First-principles data

Calculations on the formation of 2 OH* from H$_2$O$_2$* on Rh(111) at a precoverage of 3.0 PF$_3$ nm⁻² (supercell area of 1.01 nm²) with optB88-vdW//rev-vdW-DF2 (remark: not checked against measurements) yield a Δ$_r$E for separately adsorbed species of -2.80 eV.
With optB88-vdW//rev-vdW-DF2, we obtain for HCN(ads) → CN(ads) + H(ads) on the Ir(100) surface (remark: not checked against measurements) a Δ$_r$E for separately adsorbed species of 0.03 eV.